First-principles data

HSE06 on r²SCAN geometries run on 3C-SiC (F-43m) with Mn on 3.12% of the C sites (1.5×10²¹ cm⁻³), periodic array of neutral dopants, at the undoped r2SCAN lattice, site symmetry m, no spin-orbit coupling (remark: not checked against measurements; another form is close in energy, and other methods may prefer it) finished: computed mean energy of the second-lowest minority-spin Mn d level in the gap (above the valence band edge) = 1.56 eV, computed bottom of the second-lowest minority-spin Mn d level in the gap (above the valence band edge) = 1.21 eV, computed top of the second-lowest minority-spin Mn d level in the gap (above the valence band edge) = 1.87 eV, filling of the second-lowest minority-spin Mn d level in the gap = 100 %, share on Mn of the second-lowest minority-spin Mn d level in the gap = 61 %